Computed values

PBEsol gives Ta4Pd5Au in Cmmm, No. 65 a DOS near EF (about ±0.2 eV) of 0.601 states/eV per atom, a G_VRH of 83.16 GPa, a VRH-averaged elastic modulus E of 220.9 GPa, a ν (Hill average) of 0.328, a longitudinal wave speed cL in a polycrystal of 4.614 km s⁻¹ and a S-wave velocity of the polycrystalline material of 2.332 km s⁻¹.
r²SCAN predicts that Hf3Ru3BP2 in P-62m, No. 189 has a DOS near EF (about ±0.2 eV) of 0.380 states/eV per atom.
mBEEF predicts that IrCu3 in P-6m2 has a DOS near EF (about ±0.2 eV) of 0.607 states/eV per atom.
N12 gives NbNiCu2 in Pmmn, No. 59 a DOS near EF (about ±0.2 eV) of 0.631 states/eV per atom.
WC gives ZrRuNiZn in F-43m, No. 216 a DOS near EF (about ±0.2 eV) of 0.322 states/eV per atom and a Fermi velocity averaged over the Fermi surface of 3.593 10⁵ m/s.
r2SCAN+D3(BJ)-ATM predicts that ZrMo3C4 in I4/mmm has a DOS near EF (about ±0.2 eV) of 0.536 states/eV per atom.
LAK gives Heusler VRu2Si (at 5 GPa) (remark: not the ground state) a DOS near EF (about ±0.2 eV) of 0.537 states/eV per atom, a Fermi velocity averaged over the Fermi surface of 2.166 10⁵ m/s, a spin polarisation of the electronic states near the Fermi level of 99.74 % and a maximum site-projected spin moment of 1.053 Bohr magnetons.
PBEsol predicts that BaPt4Cd in F-43m, No. 216 has a DOS near EF (about ±0.2 eV) of 0.741 states/eV per atom.